With CCSD(T)//ωB97X-D3(BJ), we obtain for the gas-phase electron-impact dissociative ionization SnF<sub>4</sub>(AsH<sub>3</sub>) + e⁻ → AsH<sub>3</sub>⁺ + SnF<sub>4</sub> + 2e⁻ (remark: not checked against measurements) a thermochemical threshold at 0 K of 10.07 eV.

Calculations on the gas-phase dissociative ionization e⁻ + NbF5(py) → NbF4(py) + F⁺ + 2 e⁻ (py: pyridine) with r²SCAN-D4//ωB97X-D3(BJ) (remark: not checked against measurements) yield a thermochemical threshold at 0 K of 23.10 eV.

Calculations on the gas-phase dissociative electron attachment e⁻ + SeMe(NiPr2) → Se(NiPr2) + CH3⁻ with B2GP-PLYP-D3(BJ)//ωB97X-D3(BJ) (remark: not checked against measurements) yield a thermochemical threshold at 0 K of 2.06 eV.

Calculations on the gas-phase dissociative ionization e⁻ + GeF(hmds) → GeF⁺ + hmds + 2 e⁻ (hmds: bis(trimethylsilyl)amido) with r²SCAN-D4//ωB97X-D3(BJ) (remark: not checked against measurements) yield a thermochemical threshold at 0 K of 11.52 eV.

Calculations on the gas-phase dissociative ionization e⁻ + SnH(NMe2)2 → SnH(NMe2) + NMe2⁺ (rearranged) + 2 e⁻ with B2GP-PLYP-D3(BJ)//ωB97X-D3(BJ) (remark: not checked against measurements) yield a thermochemical threshold at 0 K of 6.70 eV.

With PBE0-D3(BJ)//ωB97X-D3(BJ), we obtain for the gas-phase dissociative electron attachment e⁻ + TiH(iPr)3 → TiH(iPr)2⁻ (rearranged) + iPr (remark: not checked against measurements) a thermochemical threshold at 0 K of 1.67 eV.

Calculations on the gas-phase dissociative ionization e⁻ + TeMe(NHtBu) → Te(NHtBu) + CH3⁺ + 2 e⁻ with PBE0-D3(BJ)//ωB97X-D3(BJ) (remark: not checked against measurements) yield a thermochemical threshold at 0 K of 12.10 eV.

With PBE0-D3(BJ)//ωB97X-D3(BJ), we obtain for the gas-phase dissociative ionization e⁻ + SeMe(tBu) → SeMe + tBu⁺ + 2 e⁻ (remark: not checked against measurements) a thermochemical threshold at 0 K of 9.09 eV.

Calculations on the gas-phase dissociative electron attachment e⁻ + BMe3(SMe2) → BMe2(SMe2) + CH3⁻ with B2GP-PLYP-D3(BJ)//ωB97X-D3(BJ) (remark: not checked against measurements) yield a thermochemical threshold at 0 K of 3.76 eV.

With ωB97M-V//ωB97X-D3(BJ), we obtain for the gas-phase dissociative ionization e⁻ + Cu(acac)(PMe3) → Cu(PMe3) + acac⁺ (rearranged) + 2 e⁻ (acac: acetylacetonato) (remark: not checked against measurements) a thermochemical threshold at 0 K of 12.65 eV.

Calculations on the gas-phase ion-pair formation e⁻ + Sc(NMe2)2(OH) → Sc(NMe2)(OH)⁺ + NMe2⁻ + e⁻ with r²SCAN-D4//ωB97X-D3(BJ) (remark: not checked against measurements) yield a thermochemical threshold at 0 K of 8.57 eV.

With CCSD(T)//ωB97X-D3(BJ), we obtain for the gas-phase electron-impact dissociative ionization MoCl<sub>5</sub>(SH) + e⁻ → SH⁺ + MoCl<sub>5</sub> + 2e⁻ (remark: not checked against measurements; some of this molecule's thresholds have a large triples correction) a thermochemical threshold at 0 K of 11.19 eV.

With CCSD(T)//ωB97X-D3(BJ), we obtain for the gas-phase ion-pair formation e⁻ + AlCl2(dmae) → AlCl2⁻ + dmae⁺ (rearranged) + e⁻ (dmae: 2-dimethylaminoethoxo) (remark: not checked against measurements) a thermochemical threshold at 0 K of 8.56 eV.

Calculations on the gas-phase ion-pair formation e⁻ + BMe2(dmae) → BMe(dmae)⁺ + CH3⁻ + e⁻ (dmae: 2-dimethylaminoethoxo) with ωB97M-V//ωB97X-D3(BJ) (remark: not checked against measurements) yield a thermochemical threshold at 0 K of 7.75 eV.

Calculations on the gas-phase dissociative electron attachment e⁻ + BMe2(dmp) → BMe(dmp) + CH3⁻ (dmp: 3-dimethylaminopropyl) with ωB97M-V//ωB97X-D3(BJ) (remark: not checked against measurements) yield a thermochemical threshold at 0 K of 4.09 eV.

Calculations on the gas-phase dissociative ionization e⁻ + Sc(NH2)(OEt)2 → Sc(NH2)(OEt)⁺ + OEt + 2 e⁻ with PBE0-D3(BJ)//ωB97X-D3(BJ) (remark: not checked against measurements; a structure keeps a stray imaginary mode) yield a thermochemical threshold at 0 K of 10.42 eV.

Calculations on the gas-phase ion-pair formation e⁻ + Mo(acac) → Mo⁺ + acac⁻ + e⁻ (acac: acetylacetonato) with CCSD(T)//ωB97X-D3(BJ) (remark: not checked against measurements; a ground state's spin is unsure) yield a thermochemical threshold at 0 K of 7.48 eV.

Calculations on the gas-phase dissociative electron attachment e⁻ + NbO(OH)(OiPr)2 → NbO(OiPr)2⁻ + OH with B2GP-PLYP-D3(BJ)//ωB97X-D3(BJ) (remark: not checked against measurements) yield a thermochemical threshold at 0 K of 4.32 eV.

Calculations on the gas-phase ion-pair formation e⁻ + SnCl2(NMe2) → SnCl(NMe2)⁺ + Cl⁻ + e⁻ with CCSD(T)//ωB97X-D3(BJ) (remark: not checked against measurements; a structure keeps a stray imaginary mode) yield a thermochemical threshold at 0 K of 6.55 eV.

Calculations on the gas-phase dissociative electron attachment e⁻ + Cu(nacnac)(OH2) → Cu(OH2)⁻ (as loosely held pieces) + nacnac (nacnac: N,N'-dimethyl-2,4-pentanediiminato) with ωB97M-V//ωB97X-D3(BJ) (remark: not checked against measurements) yield a thermochemical threshold at 0 K of 2.32 eV.

With CCSD(T)//ωB97X-D3(BJ), we obtain for the gas-phase dissociative ionization e⁻ + Ni(CO)3(OH2) → Ni(CO)3⁺ + H2O + 2 e⁻ (remark: not checked against measurements; some of this molecule's thresholds have a large triples correction) a thermochemical threshold at 0 K of 8.53 eV.

With r²SCAN-D4//ωB97X-D3(BJ), we obtain for the gas-phase ion-pair formation e⁻ + SbH2(NEt2) → SbH2⁻ + NEt2⁺ (rearranged) + e⁻ (remark: not checked against measurements) a thermochemical threshold at 0 K of 5.72 eV.

With r²SCAN-D4//ωB97X-D3(BJ), we obtain for the gas-phase dissociative electron attachment e⁻ + Zr(NHtBu)(OMe)3 → Zr(NHtBu)(OMe)2⁻ + OCH3 (remark: not checked against measurements) a thermochemical threshold at 0 K of 4.46 eV.

Calculations on the polar dissociation of an isolated GaCl<sub>2</sub>(NiPr<sub>2</sub>) molecule to GaCl(NiPr<sub>2</sub>)⁺ and Cl⁻ by electron impact with B2GP-PLYP-D3(BJ)//ωB97X-D3(BJ) (remark: not checked against measurements) yield a thermochemical threshold at 0 K of 7.30 eV.